Within PBE+D3(BJ), monoclinic As4P3Cl3 (Pc) (+1.5% (001) biaxial strain) is found to have a longest distance from Cl to its first shell of neighbours of 2.330 Å.
monoclinic Cs4As3Cl3 (Cm) (-2% (001) biaxial strain) was studied in r²SCAN, where its longest distance from Cl to its first shell of neighbours equals 3.564 Å.
monoclinic ordered Hf0.5Zr0.5Cl4 (P2) (+1% (100) biaxial strain) was studied in PBE+D3(BJ), where its longest distance from Cl to its first shell of neighbours equals 2.678 Å and its strain normal to the (100) plane equals -0.493 %.
Within GGA-PBEsol, orthorhombic cesium strontium chloride (Cmcm) (+0.75% (100) biaxial strain) is found to have a longest distance from Cl to its first shell of neighbours of 2.891 Å and a strain normal to the (100) plane of -0.466 %.
monoclinic Ag2H2PCl (Pm) (-1% (100) biaxial strain) was studied in PBE+D3(BJ), where its longest distance from Cl to its first shell of neighbours equals 1.414 Å.
Within GGA-PBE, Li4Cl3Br (Cmmm) is found to have a longest distance from Cl to its first shell of neighbours of 2.622 Å.
tetragonal Li3AgCl3Br (I4mm) (+2% [110] uniaxial strain, lateral dimensions fixed) was studied in GGA-PBE (remark: doubtful), where its longest distance from Cl to its first shell of neighbours equals 2.912 Å.
orthorhombic vanadium(III) oxychloride (Pmmn) (-0.8% (001) biaxial strain) was studied in r²SCAN+D3(BJ), where its longest distance from Cl to its first shell of neighbours equals 2.364 Å and its strain normal to the (001) plane equals 0.842 %.
orthorhombic Cs2HgGeCl6 (Amm2) was studied in GGA-PBEsol, where its longest distance from Cl to its first shell of neighbours equals 2.654 Å.
K3Na2Cl5 (Immm) was studied in GGA-PBEsol, where its longest distance from Cl to its first shell of neighbours equals 3.121 Å.
Cs4ClBr3 (Cmmm) was studied in GGA-PBE, where its longest distance from Cl to its first shell of neighbours equals 3.713 Å.
orthorhombic ordered CsPbCl1.5Br1.5 (Pmmm) (+1.6% uniaxial strain parallel to [010]) was studied in GGA-PBEsol, where its longest distance from Cl to its first shell of neighbours equals 2.790 Å and its mean transverse strain equals -0.170 %.